Computed values

Task: estimate the r2SCAN+rVV10 result for a-Sb16Te76Se8 (remark: a learned potential made the glass).
Answer: harmonic phonon specific heat at 500 K 0.201 kJ/(kg K) and harmonic phonon specific heat at 600 K 0.202 kJ/(kg K)

Q: What does r2SCAN+rVV10 give for a-Ag5Sb32Se63 (remark: a learned potential made the glass; its conductivities tend to be high)?
A: The Cahill minimum lattice thermal conductivity at room temperature is 0.28 W/(m·K), the high-temperature amorphous limit of thermal conductivity (Cahill–Pohl) is 0.28 W/(m·K), the longitudinal acoustic (LA) sound velocity vLA is 2.34 km s⁻¹ and the vT is 1.25 km s⁻¹.

Q: What does r2SCAN+rVV10 give for amorphous Ti57Hf26Ta17 oxide (remark: a learned potential made the glass)?
A: The harmonic phonon specific heat at 100 K is 0.157 kJ/(kg K), the harmonic phonon specific heat at 150 K is 0.245 kJ/(kg K), the harmonic phonon specific heat at 200 K is 0.317 kJ/(kg K), the harmonic phonon specific heat at 250 K is 0.370 kJ/(kg K), the harmonic phonon specific heat at room temperature is 0.410 kJ/(kg K) and the harmonic phonon specific heat at 400 K is 0.462 kJ/(kg K).

Task: estimate the r2SCAN+rVV10 result for amorphous Sn31Zn30Mg24Ga15 oxide (remark: a learned potential made the glass; this method failed its lab check; its conductivities tend to be low).
Answer: AF thermal conductivity at 100 K 0.452 W/(m·K), AF thermal conductivity at 150 K 0.609 W/(m·K), AF thermal conductivity at 200 K 0.718 W/(m·K), AF thermal conductivity at 250 K 0.793 W/(m·K), AF thermal conductivity at 400 K 0.909 W/(m·K) and AF thermal conductivity at 500 K 0.943 W/(m·K)